[HSE06+D3(BJ)] C6H8N2O2Se (P21/c, No. 14), lattice parameters set to C6H8N2O2S values: calculated bandgap = 3.76 eV
[MACE-MPA-0 (machine-learned potential)] MgCd3Hf4N8 (C2): G_Hill = 44.83 GPa, aggregate Young's modulus Y (VRH) = 119.6 GPa, VRH Poisson's ratio = 0.334, longitudinal sound speed in the polycrystalline material = 4.746 km/s, transverse elastic wave velocity in the polycrystal = 2.370 km/s, Debye temperature derived from elastic moduli = 317.9 K
[HSE06] KRhSe2 (R-3m, No. 166), -1% strain applied along the [0001] axis: electron effective mass m* = 0.32 m₀
[GGA-PBEsol] ordered Na2Li2Hf0.5Zr0.5O4 (P-1, No. 2): electron effective mass m* = 0.57 m₀
[r2SCAN+SOC] Sc2Ti2BiSb (Cmcm, No. 63) (remark: doubtful: it includes the strain energy of another functional's geometry): energy relative to the ordered I4mm structure = 3.195 meV/atom
[HSE06] SrRuTeO6 (P312, No. 149): largest local magnetic moment (spin contribution) = 1.582 μ_B
[MACE-MPA-0 (machine-learned potential)] Mg5S4Te (I-4): volume per atom = 25.2 Å³ per atom
[LDA] cubic perovskite AgZnF3: calculated direct gap Eg,dir = 2.058 eV
[GGA-PBEsol] Co3Zn2Al (I4/mmm): formation energy from the elements = -0.21 eV per atom
[r²SCAN] NbRu4Al3 (Cmmm, No. 65), (100) plane strained biaxially by +0.8%: density of states within about 0.2 eV of the Fermi energy = 0.424 states/eV per atom, E_strained − E_unstrained = 2.430 meV/atom, average in-plane stress (σxx + σyy)/2 (tensile > 0) = 3.473 GPa
[GGA-PBEsol] Ge4Sn2SeTe5 (P3m1, No. 156): volume per atom = 27.0 Å³ per atom
[GW (G0W0@r2SCAN)] AlHfTaO6 (P42nm), on the lattice of AlGeTaO6: calculated direct gap Eg,dir = 4.757 eV
[mBEEF] ordered Cd0.2Hg0.8S0.6Te0.4 (Imm2, No. 44): volume per atom = 29.6 Å³ per atom
[PET-OMat-S (machine-learned potential)] Hf3MoC2N2 (R-3m, No. 166) (remark: without LO-TO splitting): ω_max(Γ) = 648 1/cm
[GGA-PBEsol] La2FeNiO6 (R-3, No. 148): volume per atom = 11.2 Å³ per atom
[evGW0@r2SCAN] C2H4N2S2 (P21/c, No. 14): calculated direct gap Eg,dir = 4.547 eV